At the RPBE//rev-vdW-DF2 level, an adlayer of WCp on Si-terminated tetragonal WSi2(112) (1.24 nm² cell) (remark: not checked against measurements; at best metastable in rev-vdW-DF2; a forced packing, past saturation) shows an integral formation energy per adsorbate at 4.8 nm⁻², W(s)/CH4(g)/H2(g) references of 7.42 eV.